DFT results

Formula  Space group  Functional  Frequency of the lowest Γ-point optical mode (negative values denote imaginary frequencies) [1/cm]
SO2  Pmc21  HSE06+D3(BJ)  25.60
Mn4Zn3GaGe4  Amm2, No. 38  PET-OMat-S (machine-learned potential)  87.17